{"compound": "Ru(0001)-(2×2) with 0.25 ML of O in hcp sites", "system": "Cl atom (in Cl2Si; bonded to Si) of reacted SiHCl3 (split into Cl2Si (on O and Ru), H (on Ru) and Cl (on Ru)), coverage 0.99 per nm²", "method": "RPBE ΔSCF on r²SCAN+rVV10 geometries", "remark": "not checked against measurements; other products may be lower", "Cl 2p3/2 XPS chemical shift referenced to Cl bonded to Si in the free SiHCl3 molecule after addition of the adsorbate-free surface's work function [eV]": -2.69}
{"compound": "bare α-Al2O3(0001)", "system": "Cl atom (in CH3Cl2Si; bonded to Si) of reacted SiMeCl3 (split into CH3Cl2Si (on Al and O) and Cl (on Al)), coverage 0.73 per nm²", "method": "HSE06 ΔSCF on r²SCAN+rVV10 geometries", "remark": "not checked against measurements; other products may be lower", "core-level Cl 2p3/2 binding-energy shift (relative to Cl bonded to Si in gaseous SiMeCl3) [eV]": -1.38}